{"formula": "ScNO₄", "sg": "I4₁/amd", "xc": "DFT-LDA", "shear modulus (VRH average) [GPa]": 74.16, "Young's modulus (Voigt–Reuss–Hill average) [GPa]": 192.2, "second-order elastic constant C11 [GPa]": 245.3, "second-order elastic constant C12 [GPa]": 36.53, "second-order elastic constant C13 [GPa]": 119.5}
{"formula": "Ga4Al2As5Sb", "sg": "Pm", "xc": "PET-MAD-S 1.6 (machine-learned potential)", "shear modulus (VRH average) [GPa]": 37.34, "Young's modulus (Voigt–Reuss–Hill average) [GPa]": 93.13}
{"formula": "rutile (TiO₂)", "xc": "rigid-ion Morse (force field)", "shear modulus (VRH average) [GPa]": 131.7, "Young's modulus (Voigt–Reuss–Hill average) [GPa]": 330.9, "second-order elastic constant C11 [GPa]": 348.0, "second-order elastic constant C12 [GPa]": 160.3, "second-order elastic constant C13 [GPa]": 144.8, "second-order elastic constant C33 [GPa]": 456.6, "observed": "shear modulus = 111.5 GPa (polycrystal, 298 K, density 4250 kg/m3, read from graph), Young's modulus = 283 GPa (rutile, ceramic), C11 = 269 GPa (rutile, 298 K), C12 = 173.3 GPa (rutile, single crystal), C13 = 149.57 GPa (rutile, single crystal, 298 K), C33 = 481.9 GPa (rutile)"}
{"formula": "AgCd₂Sr", "sg": "P4/mmm", "xc": "PET-OMat-S (machine-learned potential)", "shear modulus (VRH average) [GPa]": 17.77, "Young's modulus (Voigt–Reuss–Hill average) [GPa]": 44.61, "second-order elastic constant C11 [GPa]": 43.13, "second-order elastic constant C12 [GPa]": 22.57, "second-order elastic constant C13 [GPa]": 21.63, "second-order elastic constant C33 [GPa]": 57.32}
{"formula": "Zn₃CaO₄", "sg": "Amm2", "xc": "DFT (PBE)", "shear modulus (VRH average) [GPa]": 26.08, "Young's modulus (Voigt–Reuss–Hill average) [GPa]": 71.99, "VRH Poisson's ratio": 0.380, "polycrystalline longitudinal sound velocity [km s⁻¹]": 5.551, "transverse sound velocity vt of the polycrystalline aggregate [km s⁻¹]": 2.441}
{"formula": "Al₂CoCu", "sg": "P4/mmm", "xc": "PET-OMat-S (machine-learned potential)", "shear modulus (VRH average) [GPa]": 66.29, "Young's modulus (Voigt–Reuss–Hill average) [GPa]": 171.8, "second-order elastic constant C11 [GPa]": 192.7, "second-order elastic constant C12 [GPa]": 115.9, "second-order elastic constant C13 [GPa]": 120.9, "second-order elastic constant C33 [GPa]": 164.1}
{"formula": "ZrRuN2", "sg": "P4/mmm", "xc": "MACE-MPA-0 (machine-learned potential)", "shear modulus (VRH average) [GPa]": 70.85, "Young's modulus (Voigt–Reuss–Hill average) [GPa]": 195.9, "second-order elastic constant C11 [GPa]": 363.8, "second-order elastic constant C12 [GPa]": 240.3, "second-order elastic constant C13 [GPa]": 201.7, "second-order elastic constant C33 [GPa]": 493.7}
{"formula": "rocksalt TiN", "sg": "Fm3̄m", "xc": "GFN1-xTB (tight binding)", "shear modulus (VRH average) [GPa]": 103.6, "Young's modulus (Voigt–Reuss–Hill average) [GPa]": 271.4, "second-order elastic constant C11 [GPa]": 377.0, "second-order elastic constant C12 [GPa]": 167.8, "second-order elastic constant C44 [GPa]": 102.9, "VRH Poisson's ratio": 0.310, "observed": "shear modulus = 192 GPa (cubic), Young's modulus = 440 GPa, C11 = 631 GPa (cubic), C12 = 165 GPa (cubic), C44 = 163 GPa (cubic), Poisson's ratio = 0.25"}
{"formula": "HfGeO₄", "sg": "C2/m", "xc": "DFT (PBEsol)", "shear modulus (VRH average) [GPa]": 33.26, "Young's modulus (Voigt–Reuss–Hill average) [GPa]": 92.91, "VRH Poisson's ratio": 0.397, "polycrystalline longitudinal sound velocity [km s⁻¹]": 5.335, "transverse sound velocity vt of the polycrystalline aggregate [km s⁻¹]": 2.208}
{"formula": "PbAu2O4", "sg": "I41/a", "xc": "MACE-MPA-0 (machine-learned potential)", "shear modulus (VRH average) [GPa]": 32.59, "Young's modulus (Voigt–Reuss–Hill average) [GPa]": 83.90, "second-order elastic constant C11 [GPa]": 97.21, "second-order elastic constant C12 [GPa]": 36.95, "second-order elastic constant C13 [GPa]": 43.19, "second-order elastic constant C33 [GPa]": 171.4}
{"formula": "WTi3Si4", "sg": "Pmm2", "xc": "PET-MAD-S 1.6 (machine-learned potential)", "shear modulus (VRH average) [GPa]": 61.22, "Young's modulus (Voigt–Reuss–Hill average) [GPa]": 161.4, "VRH Poisson's ratio": 0.318, "polycrystalline longitudinal sound velocity [km s⁻¹]": 6.061, "transverse sound velocity vt of the polycrystalline aggregate [km s⁻¹]": 3.130, "θD from the mean sound velocity [K]": 426.8}
{"formula": "TiS₂", "sg": "P3̄m1", "case": "in the SnS₂ lattice", "xc": "optB88-vdW", "shear modulus (VRH average) [GPa]": 16.93, "Young's modulus (Voigt–Reuss–Hill average) [GPa]": 35.46, "second-order elastic constant C11 [GPa]": 69.21, "second-order elastic constant C12 [GPa]": 2.95, "second-order elastic constant C13 [GPa]": -0.59, "second-order elastic constant C33 [GPa]": 12.32}
{"formula": "Cd₅MgSe₅Te", "sg": "Cm", "xc": "PET-MAD-S 1.6 (machine-learned potential)", "shear modulus (VRH average) [GPa]": 15.63, "Young's modulus (Voigt–Reuss–Hill average) [GPa]": 42.06, "VRH Poisson's ratio": 0.346, "polycrystalline longitudinal sound velocity [km s⁻¹]": 3.562, "transverse sound velocity vt of the polycrystalline aggregate [km s⁻¹]": 1.730, "θD from the mean sound velocity [K]": 187.6}
{"formula": "elpasolite CrKRb₂F₆", "xc": "SevenNet-l3i5 (machine-learned potential)", "shear modulus (VRH average) [GPa]": 13.00, "Young's modulus (Voigt–Reuss–Hill average) [GPa]": 34.60, "second-order elastic constant C11 [GPa]": 73.70, "second-order elastic constant C12 [GPa]": 14.35, "second-order elastic constant C44 [GPa]": 6.91}
{"formula": "Hf₈O₁₃", "sg": "R3̄", "xc": "MACE-MPA-0 (machine-learned potential)", "shear modulus (VRH average) [GPa]": 33.15, "Young's modulus (Voigt–Reuss–Hill average) [GPa]": 92.76, "second-order elastic constant C11 [GPa]": 193.5, "second-order elastic constant C12 [GPa]": 123.9, "second-order elastic constant C13 [GPa]": 140.1, "second-order elastic constant C33 [GPa]": 185.0}
{"formula": "ZnCdS₂", "sg": "P4̄m2", "xc": "PET-OMAD-S (machine-learned potential)", "shear modulus (VRH average) [GPa]": 24.42, "Young's modulus (Voigt–Reuss–Hill average) [GPa]": 65.37, "second-order elastic constant C11 [GPa]": 106.1, "second-order elastic constant C12 [GPa]": 35.79, "second-order elastic constant C13 [GPa]": 58.31, "second-order elastic constant C33 [GPa]": 89.87}
{"formula": "PbSrO₂", "sg": "R3̄m", "case": "pressure: 4 GPa", "xc": "DFT (PBE)", "shear modulus (VRH average) [GPa]": 49.60, "Young's modulus (Voigt–Reuss–Hill average) [GPa]": 128.4, "second-order elastic constant C11 [GPa]": 166.1, "second-order elastic constant C12 [GPa]": 65.99, "second-order elastic constant C13 [GPa]": 77.14}
{"formula": "inverse perovskite SnCa₃O", "xc": "DFT (PBEsol)", "shear modulus (VRH average) [GPa]": 50.14, "Young's modulus (Voigt–Reuss–Hill average) [GPa]": 117.6, "second-order elastic constant C11 [GPa]": 119.5, "second-order elastic constant C12 [GPa]": 30.17, "second-order elastic constant C44 [GPa]": 54.15}
{"formula": "TiSiO₄", "sg": "P4̄2₁m", "xc": "rigid-ion Morse (force field)", "shear modulus (VRH average) [GPa]": 137.6, "Young's modulus (Voigt–Reuss–Hill average) [GPa]": 350.6, "second-order elastic constant C11 [GPa]": 397.6, "second-order elastic constant C12 [GPa]": 145.0, "second-order elastic constant C13 [GPa]": 186.2, "second-order elastic constant C33 [GPa]": 533.3}
{"formula": "In₃ScO₆", "sg": "R3", "xc": "DFT-LDA", "shear modulus (VRH average) [GPa]": 69.90, "Young's modulus (Voigt–Reuss–Hill average) [GPa]": 186.3, "second-order elastic constant C11 [GPa]": 308.5, "second-order elastic constant C12 [GPa]": 166.5, "second-order elastic constant C13 [GPa]": 129.3}
{"formula": "wurtzite SiC", "case": "wurtzite-type initial configuration", "xc": "DFT (PBEsol)", "shear modulus (VRH average) [GPa]": 184.7, "Young's modulus (Voigt–Reuss–Hill average) [GPa]": 433.8, "second-order elastic constant C11 [GPa]": 503.5, "second-order elastic constant C12 [GPa]": 110.3, "second-order elastic constant C13 [GPa]": 56.35, "observed": "SiC (phase not stated): shear modulus = 181 GPa (ceramic, 99.99% pure), Young's modulus = 480 GPa (fibre)"}
{"formula": "PdCo₃Si₄", "sg": "R3", "xc": "GFN1-xTB (tight binding)", "shear modulus (VRH average) [GPa]": 54.79, "Young's modulus (Voigt–Reuss–Hill average) [GPa]": 147.8, "second-order elastic constant C11 [GPa]": 243.0, "second-order elastic constant C12 [GPa]": 135.8, "second-order elastic constant C13 [GPa]": 126.0, "second-order elastic constant C33 [GPa]": 210.4}
{"formula": "zincblende SiSn", "xc": "DFT (PBE)", "shear modulus (VRH average) [GPa]": 37.41, "Young's modulus (Voigt–Reuss–Hill average) [GPa]": 91.82, "second-order elastic constant C11 [GPa]": 92.27, "second-order elastic constant C12 [GPa]": 37.97, "second-order elastic constant C44 [GPa]": 46.38}
{"formula": "ScGa₃O₆", "sg": "R32", "xc": "MACE-MPA-0+D3(BJ) (machine-learned potential)", "shear modulus (VRH average) [GPa]": 79.39, "Young's modulus (Voigt–Reuss–Hill average) [GPa]": 209.5, "maximum zone-centre phonon frequency ω_max of the modelled cell [cm⁻¹]": 666.9, "energy relative to the R3 ordering with 50% unlike pairs [meV/atom]": -2.108, "VRH Poisson's ratio": 0.319, "polycrystalline longitudinal sound velocity [km s⁻¹]": 7.277}
{"formula": "cubic perovskite NbSrO₃", "xc": "PET-OMat-S (machine-learned potential)", "shear modulus (VRH average) [GPa]": 71.26, "Young's modulus (Voigt–Reuss–Hill average) [GPa]": 187.3, "second-order elastic constant C11 [GPa]": 320.9, "second-order elastic constant C12 [GPa]": 91.18, "second-order elastic constant C44 [GPa]": 51.24, "VRH Poisson's ratio": 0.314}
{"formula": "Cu₂TeSe", "sg": "P6̄m2", "xc": "MACE-MPA-0 (machine-learned potential)", "remark": "doubtful: it relaxed to a cell whose proportions differ from the given one's by over 8%", "shear modulus (VRH average) [GPa]": 3.85, "Young's modulus (Voigt–Reuss–Hill average) [GPa]": 11.36, "second-order elastic constant C11 [GPa]": 89.12, "second-order elastic constant C12 [GPa]": 71.56, "second-order elastic constant C13 [GPa]": 65.35, "second-order elastic constant C33 [GPa]": 89.90}
{"formula": "AlIn₄Sb₅", "sg": "R3m", "xc": "PET-MAD-S 1.6+D3(BJ) (machine-learned potential)", "shear modulus (VRH average) [GPa]": 22.10, "Young's modulus (Voigt–Reuss–Hill average) [GPa]": 57.17, "second-order elastic constant C11 [GPa]": 79.90, "second-order elastic constant C12 [GPa]": 31.14, "second-order elastic constant C13 [GPa]": 26.56, "second-order elastic constant C33 [GPa]": 87.04}
{"formula": "ZnGeN₂", "sg": "R3m", "xc": "DFT (PBE)", "shear modulus (VRH average) [GPa]": 72.92, "Young's modulus (Voigt–Reuss–Hill average) [GPa]": 186.6, "second-order elastic constant C11 [GPa]": 252.4, "second-order elastic constant C12 [GPa]": 104.7, "second-order elastic constant C13 [GPa]": 67.50, "second-order elastic constant C33 [GPa]": 286.1}
{"formula": "AgHF₂", "sg": "R3̄m", "xc": "DFT (PBEsol)", "shear modulus (VRH average) [GPa]": 3.56, "Young's modulus (Voigt–Reuss–Hill average) [GPa]": 10.42, "second-order elastic constant C11 [GPa]": 46.53, "second-order elastic constant C12 [GPa]": 40.07, "second-order elastic constant C13 [GPa]": 47.28}
{"formula": "SnBr₄", "sg": "P4̄3m", "xc": "PET-OMat-S+D3(BJ) (machine-learned potential)", "shear modulus (VRH average) [GPa]": 1.29, "Young's modulus (Voigt–Reuss–Hill average) [GPa]": 3.63, "second-order elastic constant C11 [GPa]": 6.39, "second-order elastic constant C12 [GPa]": 5.99, "second-order elastic constant C44 [GPa]": 3.42, "VRH Poisson's ratio": 0.401}
{"formula": "SnGe2Si2", "sg": "Cm", "xc": "GFN1-xTB (tight binding)", "shear modulus (VRH average) [GPa]": 32.09, "Young's modulus (Voigt–Reuss–Hill average) [GPa]": 84.12, "VRH Poisson's ratio": 0.311, "Vickers hardness predicted by an empirical model [GPa]": 4.845, "polycrystalline longitudinal sound velocity [km s⁻¹]": 5.204, "transverse sound velocity vt of the polycrystalline aggregate [km s⁻¹]": 2.727}
{"formula": "MoCrC", "sg": "P3m1", "xc": "SevenNet-l3i5 (machine-learned potential)", "shear modulus (VRH average) [GPa]": 74.81, "Young's modulus (Voigt–Reuss–Hill average) [GPa]": 205.6, "second-order elastic constant C11 [GPa]": 386.4, "second-order elastic constant C12 [GPa]": 212.2, "second-order elastic constant C13 [GPa]": 217.3, "second-order elastic constant C33 [GPa]": 380.4}